{"compound": "FeOs2O6", "space_group": "C2/m", "method": "r2SCAN+U", "bulk modulus B0 [GPa]": 232}
{"compound": "rhombohedral Os-Ir compound Os7Ir5", "space_group": "R-3", "method": "r2SCAN", "bulk modulus B0 [GPa]": 408}
{"compound": "tetragonal hafnium cobalt nickel silicide Hf2Co3NiSi4", "space_group": "P-4m2", "method": "r2SCAN", "bulk modulus B0 [GPa]": 198}
{"compound": "orthorhombic iron nickel silicide Fe4Ni5Si3", "space_group": "Imm2", "method": "r2SCAN", "bulk modulus B0 [GPa]": 210}
{"compound": "alpha-UO3", "space_group": "P-3m1", "method": "r2SCAN+rVV10", "bulk modulus B0 [GPa]": 192}
{"compound": "orthorhombic ordered TaSb0.25As0.75", "space_group": "Pmm2", "method": "r2SCAN", "bulk modulus B0 [GPa]": 175}
{"compound": "SmOCl", "space_group": "P4/nmm", "method": "r2SCAN+rVV10", "bulk modulus B0 [GPa]": 92}
{"compound": "tetragonal Sc-Ni-Pb compound Sc2Ni2Pb", "space_group": "P4/mbm", "method": "r2SCAN", "bulk modulus B0 [GPa]": 103}
{"compound": "tetragonal thulium nickel boride TmNi4B4", "space_group": "P42/nmc", "method": "PBE", "bulk modulus B0 [GPa]": 210}
{"compound": "Li8SnSi", "space_group": "P4/m", "method": "PBEsol", "bulk modulus B0 [GPa]": 27}
{"compound": "cubic lanthanum vanadium oxide La3V4O12", "space_group": "Im-3", "method": "PBE", "bulk modulus B0 [GPa]": 178}
{"compound": "orthorhombic lutetium selenide Lu2Se3", "space_group": "Pnma", "method": "r2SCAN", "bulk modulus B0 [GPa]": 74}
{"compound": "cubic gadolinium indium carbide Gd3InC", "space_group": "Pm-3m", "method": "r2SCAN", "bulk modulus B0 [GPa]": 76}
{"compound": "monoclinic sodium iridium telluride NaIrTe4", "space_group": "P21/c", "method": "r2SCAN", "bulk modulus B0 [GPa]": 55}
{"compound": "monoclinic gadolinium scandium boride GdSc2B6", "space_group": "C2/m", "method": "r2SCAN", "bulk modulus B0 [GPa]": 179}
{"compound": "YRh2Ga2", "space_group": "I4/mmm", "method": "r2SCAN", "bulk modulus B0 [GPa]": 130}